{"formula": "monoclinic Li2FeS2O8", "xc": "r²SCAN+U", "ρ [g/cm³]": 2.83, "ΔE vs. competing phases [meV per atom]": 2}